DFT results

With r²SCAN+SOC, we obtain for electron carriers in orthorhombic CuYS2 in P212121 an absolute Seebeck coefficient S(T = 900 K) at doping level N = 1e+18 cm⁻³ of -622 μV/K, an absolute Seebeck coefficient S(T = 900 K) at doping level N = 1e+19 cm⁻³ of -427 μV/K, an absolute Seebeck coefficient S(T = 900 K) at doping level N = 1e+20 cm⁻³ of -245 μV/K and an absolute Seebeck coefficient S(T = 900 K) at doping level N = 1e+21 cm⁻³ of -123 μV/K.
With HSE06+SOC, we obtain for hole transport in hexagonal CuBaAs in P63/mmc an absolute Seebeck coefficient S(T = 900 K) at doping level N = 1e+18 cm⁻³ of 33 μV/K, an absolute Seebeck coefficient S(T = 900 K) at doping level N = 1e+19 cm⁻³ of 70 μV/K and an absolute Seebeck coefficient S(T = 900 K) at doping level N = 1e+20 cm⁻³ of 146 μV/K.
With HSE06+SOC, we obtain for electron carriers in rhombohedral NbBiBa2O6 in R-3 an absolute Seebeck coefficient S(T = 900 K) at doping level N = 1e+18 cm⁻³ of -670 μV/K, an absolute Seebeck coefficient S(T = 900 K) at doping level N = 1e+19 cm⁻³ of -472 μV/K, an absolute Seebeck coefficient S(T = 900 K) at doping level N = 1e+20 cm⁻³ of -279 μV/K and an absolute Seebeck coefficient S(T = 900 K) at doping level N = 1e+21 cm⁻³ of -117 μV/K.
Calculations on electron carriers in orthorhombic IrNbS4 in Pmn21 with r²SCAN+SOC (remark: The undoped crystal's own electrons and holes change the coefficient by 10 μV/K or more up to 10¹⁸ per cm³ at 300 K, up to 10¹⁹ at 600 K and up to 10²⁰ at 900 K, and the second set's often at heavier doping and lower temperature too. Those values hang on the gap, and on giving electrons and holes the same relaxation time. r2SCAN usually makes a gap too narrow. HSE06 gives these bands a gap of 0.85 eV) yield an absolute Seebeck coefficient S(T = 900 K) at doping level N = 1e+18 cm⁻³ of -155 μV/K, an absolute Seebeck coefficient S(T = 900 K) at doping level N = 1e+19 cm⁻³ of -174 μV/K, an absolute Seebeck coefficient S(T = 900 K) at doping level N = 1e+20 cm⁻³ of -257 μV/K and an absolute Seebeck coefficient S(T = 900 K) at doping level N = 1e+21 cm⁻³ of -134 μV/K.
With r²SCAN+SOC, we obtain for hole transport in triclinic TeO2 in P-1 an absolute Seebeck coefficient S(T = 900 K) at doping level N = 1e+18 cm⁻³ of 782 μV/K, an absolute Seebeck coefficient S(T = 900 K) at doping level N = 1e+19 cm⁻³ of 583 μV/K, an absolute Seebeck coefficient S(T = 900 K) at doping level N = 1e+20 cm⁻³ of 384 μV/K and an absolute Seebeck coefficient S(T = 900 K) at doping level N = 1e+21 cm⁻³ of 182 μV/K.
Calculations on electrons in CaAuScSe3 in P21/m with r²SCAN+SOC (remark: The undoped crystal's own electrons and holes change the coefficient by 10 μV/K or more up to 10²⁰ per cm³ at 300 K, up to 10²⁰ at 600 K and up to 10²⁰ at 900 K, and the second set's often at heavier doping and lower temperature too. Those values, of which some even have their sign reversed, hang on the gap, and on giving electrons and holes the same relaxation time. r2SCAN usually makes a gap too narrow. HSE06 gives these bands a gap of 0.18 eV) yield an absolute Seebeck coefficient S(T = 900 K) at doping level N = 1e+18 cm⁻³ of 3 μV/K, an absolute Seebeck coefficient S(T = 900 K) at doping level N = 1e+19 cm⁻³ of -3 μV/K, an absolute Seebeck coefficient S(T = 900 K) at doping level N = 1e+20 cm⁻³ of -54 μV/K and an absolute Seebeck coefficient S(T = 900 K) at doping level N = 1e+21 cm⁻³ of -42 μV/K.
Calculations on hole transport in monoclinic RbZnH2Se2O6Br in P2/c with HSE06+SOC yield an absolute Seebeck coefficient S(T = 900 K) at doping level N = 1e+18 cm⁻³ of 750 μV/K, an absolute Seebeck coefficient S(T = 900 K) at doping level N = 1e+19 cm⁻³ of 551 μV/K, an absolute Seebeck coefficient S(T = 900 K) at doping level N = 1e+20 cm⁻³ of 352 μV/K and an absolute Seebeck coefficient S(T = 900 K) at doping level N = 1e+21 cm⁻³ of 150 μV/K.
With HSE06+SOC, we obtain for hole transport in triclinic Ba4Si2Te5Se3 in P1 an absolute Seebeck coefficient S(T = 900 K) at doping level N = 1e+18 cm⁻³ of 616 μV/K, an absolute Seebeck coefficient S(T = 900 K) at doping level N = 1e+19 cm⁻³ of 419 μV/K, an absolute Seebeck coefficient S(T = 900 K) at doping level N = 1e+20 cm⁻³ of 230 μV/K and an absolute Seebeck coefficient S(T = 900 K) at doping level N = 1e+21 cm⁻³ of 77 μV/K.
Calculations on electrons in CaF2 in Fm-3m with r²SCAN+SOC yield an absolute Seebeck coefficient S(T = 900 K) at doping level N = 1e+18 cm⁻³ of -563 μV/K, an absolute Seebeck coefficient S(T = 900 K) at doping level N = 1e+19 cm⁻³ of -366 μV/K and an absolute Seebeck coefficient S(T = 900 K) at doping level N = 1e+20 cm⁻³ of -180 μV/K.
Calculations on electron carriers in monoclinic HgCu2GeSe2S2 in C2 with HSE06+SOC yield an absolute Seebeck coefficient S(T = 900 K) at doping level N = 1e+18 cm⁻³ of -354 μV/K, an absolute Seebeck coefficient S(T = 900 K) at doping level N = 1e+19 cm⁻³ of -192 μV/K and an absolute Seebeck coefficient S(T = 900 K) at doping level N = 1e+20 cm⁻³ of -102 μV/K.
Calculations on hole transport in tetragonal ZnErAsO in P4/nmm with r²SCAN+SOC yield an absolute Seebeck coefficient S(T = 900 K) at doping level N = 1e+18 cm⁻³ of 714 μV/K, an absolute Seebeck coefficient S(T = 900 K) at doping level N = 1e+19 cm⁻³ of 516 μV/K, an absolute Seebeck coefficient S(T = 900 K) at doping level N = 1e+20 cm⁻³ of 320 μV/K and an absolute Seebeck coefficient S(T = 900 K) at doping level N = 1e+21 cm⁻³ of 134 μV/K.
Calculations on holes in HgAsP in R3m with HSE06+SOC yield an absolute Seebeck coefficient S(T = 900 K) at doping level N = 1e+18 cm⁻³ of 28 μV/K, an absolute Seebeck coefficient S(T = 900 K) at doping level N = 1e+19 cm⁻³ of 408 μV/K, an absolute Seebeck coefficient S(T = 900 K) at doping level N = 1e+20 cm⁻³ of 248 μV/K and an absolute Seebeck coefficient S(T = 900 K) at doping level N = 1e+21 cm⁻³ of 100 μV/K.
Calculations on hole transport in monoclinic ZrGe2F8 in C2/m with r²SCAN+SOC yield an absolute Seebeck coefficient S(T = 900 K) at doping level N = 1e+18 cm⁻³ of 806 μV/K, an absolute Seebeck coefficient S(T = 900 K) at doping level N = 1e+19 cm⁻³ of 608 μV/K, an absolute Seebeck coefficient S(T = 900 K) at doping level N = 1e+20 cm⁻³ of 409 μV/K and an absolute Seebeck coefficient S(T = 900 K) at doping level N = 1e+21 cm⁻³ of 210 μV/K.
Calculations on hole transport in melilite-type MgBa2Ge2O7 with HSE06+SOC (remark: The holes are so heavy that they may hop rather than move in bands, which the calculation assumes) yield an absolute Seebeck coefficient S(T = 900 K) at doping level N = 1e+18 cm⁻³ of 879 μV/K, an absolute Seebeck coefficient S(T = 900 K) at doping level N = 1e+19 cm⁻³ of 681 μV/K, an absolute Seebeck coefficient S(T = 900 K) at doping level N = 1e+20 cm⁻³ of 483 μV/K and an absolute Seebeck coefficient S(T = 900 K) at doping level N = 1e+21 cm⁻³ of 285 μV/K.
With r²SCAN+SOC, we obtain for hole transport in rhombohedral GaInAsP in R3m (remark: The undoped crystal's own electrons and holes change the coefficient by 10 μV/K or more up to 10¹⁸ per cm³ at 600 K and up to 10¹⁹ at 900 K, and the second set's often at heavier doping and lower temperature too. Those values, of which some even have their sign reversed, hang on the gap, and on giving electrons and holes the same relaxation time. r2SCAN usually makes a gap too narrow. HSE06 gives these bands a gap of 0.61 eV) an absolute Seebeck coefficient S(T = 900 K) at doping level N = 1e+18 cm⁻³ of -73 μV/K, an absolute Seebeck coefficient S(T = 900 K) at doping level N = 1e+19 cm⁻³ of 251 μV/K, an absolute Seebeck coefficient S(T = 900 K) at doping level N = 1e+20 cm⁻³ of 222 μV/K and an absolute Seebeck coefficient S(T = 900 K) at doping level N = 1e+21 cm⁻³ of 90 μV/K.
Calculations on holes in SrHCl in P4/nmm with r²SCAN+SOC (remark: The holes are so heavy that they may hop rather than move in bands, which the calculation assumes) yield an absolute Seebeck coefficient S(T = 900 K) at doping level N = 1e+18 cm⁻³ of 855 μV/K, an absolute Seebeck coefficient S(T = 900 K) at doping level N = 1e+19 cm⁻³ of 656 μV/K, an absolute Seebeck coefficient S(T = 900 K) at doping level N = 1e+20 cm⁻³ of 458 μV/K and an absolute Seebeck coefficient S(T = 900 K) at doping level N = 1e+21 cm⁻³ of 257 μV/K.
With r²SCAN+SOC, we obtain for hole transport in β-Zn2P2O7 an absolute Seebeck coefficient S(T = 900 K) at doping level N = 1e+18 cm⁻³ of 709 μV/K, an absolute Seebeck coefficient S(T = 900 K) at doping level N = 1e+19 cm⁻³ of 511 μV/K, an absolute Seebeck coefficient S(T = 900 K) at doping level N = 1e+20 cm⁻³ of 315 μV/K and an absolute Seebeck coefficient S(T = 900 K) at doping level N = 1e+21 cm⁻³ of 137 μV/K.
With r²SCAN+SOC, we obtain for holes in cubic perovskite CsCdF3 in Pm-3m an absolute Seebeck coefficient S(T = 900 K) at doping level N = 1e+18 cm⁻³ of 788 μV/K, an absolute Seebeck coefficient S(T = 900 K) at doping level N = 1e+19 cm⁻³ of 590 μV/K, an absolute Seebeck coefficient S(T = 900 K) at doping level N = 1e+20 cm⁻³ of 391 μV/K and an absolute Seebeck coefficient S(T = 900 K) at doping level N = 1e+21 cm⁻³ of 193 μV/K.
Calculations on hole transport in shandite SnInCo3S2 with HSE06+SOC yield an absolute Seebeck coefficient S(T = 900 K) at doping level N = 1e+18 cm⁻³ of 265 μV/K, an absolute Seebeck coefficient S(T = 900 K) at doping level N = 1e+19 cm⁻³ of 345 μV/K, an absolute Seebeck coefficient S(T = 900 K) at doping level N = 1e+20 cm⁻³ of 273 μV/K and an absolute Seebeck coefficient S(T = 900 K) at doping level N = 1e+21 cm⁻³ of 120 μV/K.
With r²SCAN+SOC, we obtain for electron carriers in triclinic Zr3HfO8 in P-1 an absolute Seebeck coefficient S(T = 900 K) at doping level N = 1e+18 cm⁻³ of -750 μV/K, an absolute Seebeck coefficient S(T = 900 K) at doping level N = 1e+19 cm⁻³ of -552 μV/K, an absolute Seebeck coefficient S(T = 900 K) at doping level N = 1e+20 cm⁻³ of -355 μV/K and an absolute Seebeck coefficient S(T = 900 K) at doping level N = 1e+21 cm⁻³ of -168 μV/K.
Calculations on electron carriers in rhombohedral InCdAsS in R3m with r²SCAN+SOC (remark: The undoped crystal's own electrons and holes change the coefficient by 10 μV/K or more up to 10¹⁸ per cm³ at 900 K, and the second set's often at heavier doping and lower temperature too. Those values hang on the gap, and on giving electrons and holes the same relaxation time. r2SCAN usually makes a gap too narrow. HSE06 gives these bands a gap of 0.80 eV) yield an absolute Seebeck coefficient S(T = 900 K) at doping level N = 1e+18 cm⁻³ of -248 μV/K and an absolute Seebeck coefficient S(T = 900 K) at doping level N = 1e+19 cm⁻³ of -148 μV/K.
Calculations on electron carriers in trigonal BaBPO5 in P3121 with HSE06+SOC yield an absolute Seebeck coefficient S(T = 900 K) at doping level N = 1e+18 cm⁻³ of -543 μV/K, an absolute Seebeck coefficient S(T = 900 K) at doping level N = 1e+19 cm⁻³ of -346 μV/K and an absolute Seebeck coefficient S(T = 900 K) at doping level N = 1e+20 cm⁻³ of -162 μV/K.
Calculations on electrons in CaAl2Se4 in Cccm with r²SCAN+SOC yield an absolute Seebeck coefficient S(T = 900 K) at doping level N = 1e+18 cm⁻³ of -722 μV/K, an absolute Seebeck coefficient S(T = 900 K) at doping level N = 1e+19 cm⁻³ of -524 μV/K, an absolute Seebeck coefficient S(T = 900 K) at doping level N = 1e+20 cm⁻³ of -329 μV/K and an absolute Seebeck coefficient S(T = 900 K) at doping level N = 1e+21 cm⁻³ of -149 μV/K.
Calculations on electron carriers in monoclinic As2TeSe2 in C2/m with r²SCAN+SOC (remark: The undoped crystal's own electrons and holes change the coefficient by 10 μV/K or more up to 10¹⁹ per cm³ at 900 K, and the second set's often at heavier doping and lower temperature too. Those values hang on the gap, and on giving electrons and holes the same relaxation time. r2SCAN usually makes a gap too narrow. HSE06 gives these bands a gap of 0.91 eV) yield an absolute Seebeck coefficient S(T = 900 K) at doping level N = 1e+18 cm⁻³ of -335 μV/K, an absolute Seebeck coefficient S(T = 900 K) at doping level N = 1e+19 cm⁻³ of -355 μV/K, an absolute Seebeck coefficient S(T = 900 K) at doping level N = 1e+20 cm⁻³ of -191 μV/K and an absolute Seebeck coefficient S(T = 900 K) at doping level N = 1e+21 cm⁻³ of -99 μV/K.
With r²SCAN+SOC, we obtain for electron carriers in rhombohedral BiScB2O6 in R-3 an absolute Seebeck coefficient S(T = 900 K) at doping level N = 1e+18 cm⁻³ of -788 μV/K, an absolute Seebeck coefficient S(T = 900 K) at doping level N = 1e+19 cm⁻³ of -590 μV/K, an absolute Seebeck coefficient S(T = 900 K) at doping level N = 1e+20 cm⁻³ of -392 μV/K and an absolute Seebeck coefficient S(T = 900 K) at doping level N = 1e+21 cm⁻³ of -197 μV/K.
With HSE06+SOC, we obtain for electron carriers in orthorhombic CuYSrTe3 in Cmcm an absolute Seebeck coefficient S(T = 900 K) at doping level N = 1e+18 cm⁻³ of -547 μV/K, an absolute Seebeck coefficient S(T = 900 K) at doping level N = 1e+19 cm⁻³ of -367 μV/K and an absolute Seebeck coefficient S(T = 900 K) at doping level N = 1e+20 cm⁻³ of -181 μV/K.
With r²SCAN+SOC, we obtain for electron carriers in monoclinic Sr5BaS6 in C2/m an absolute Seebeck coefficient S(T = 900 K) at doping level N = 1e+18 cm⁻³ of -639 μV/K, an absolute Seebeck coefficient S(T = 900 K) at doping level N = 1e+19 cm⁻³ of -442 μV/K, an absolute Seebeck coefficient S(T = 900 K) at doping level N = 1e+20 cm⁻³ of -248 μV/K and an absolute Seebeck coefficient S(T = 900 K) at doping level N = 1e+21 cm⁻³ of -86 μV/K.
With r²SCAN+SOC, we obtain for electrons in Bi6TiO8(PO4)2 in C2 an absolute Seebeck coefficient S(T = 900 K) at doping level N = 1e+18 cm⁻³ of -763 μV/K, an absolute Seebeck coefficient S(T = 900 K) at doping level N = 1e+19 cm⁻³ of -565 μV/K, an absolute Seebeck coefficient S(T = 900 K) at doping level N = 1e+20 cm⁻³ of -366 μV/K and an absolute Seebeck coefficient S(T = 900 K) at doping level N = 1e+21 cm⁻³ of -163 μV/K.
With r²SCAN+SOC, we obtain for electron carriers in monoclinic MgSr2TeO6 in C2/m an absolute Seebeck coefficient S(T = 900 K) at doping level N = 1e+18 cm⁻³ of -535 μV/K, an absolute Seebeck coefficient S(T = 900 K) at doping level N = 1e+19 cm⁻³ of -339 μV/K and an absolute Seebeck coefficient S(T = 900 K) at doping level N = 1e+20 cm⁻³ of -157 μV/K.
With r²SCAN+SOC, we obtain for electron carriers in alpha-hexacelsian (Al2BaSi2O8) an absolute Seebeck coefficient S(T = 900 K) at doping level N = 1e+18 cm⁻³ of -547 μV/K, an absolute Seebeck coefficient S(T = 900 K) at doping level N = 1e+19 cm⁻³ of -350 μV/K and an absolute Seebeck coefficient S(T = 900 K) at doping level N = 1e+20 cm⁻³ of -166 μV/K.
With r²SCAN+SOC, we obtain for electron carriers in tetragonal PaNa3F8 in I4/mmm (remark: The electrons are so heavy that they may hop rather than move in bands, which the calculation assumes) an absolute Seebeck coefficient S(T = 900 K) at doping level N = 1e+18 cm⁻³ of -870 μV/K, an absolute Seebeck coefficient S(T = 900 K) at doping level N = 1e+19 cm⁻³ of -672 μV/K, an absolute Seebeck coefficient S(T = 900 K) at doping level N = 1e+20 cm⁻³ of -473 μV/K and an absolute Seebeck coefficient S(T = 900 K) at doping level N = 1e+21 cm⁻³ of -272 μV/K.
Calculations on hole transport in norsethite BaMgC2O6 in R-3m with HSE06+SOC yield an absolute Seebeck coefficient S(T = 900 K) at doping level N = 1e+18 cm⁻³ of 741 μV/K, an absolute Seebeck coefficient S(T = 900 K) at doping level N = 1e+19 cm⁻³ of 543 μV/K, an absolute Seebeck coefficient S(T = 900 K) at doping level N = 1e+20 cm⁻³ of 346 μV/K and an absolute Seebeck coefficient S(T = 900 K) at doping level N = 1e+21 cm⁻³ of 162 μV/K.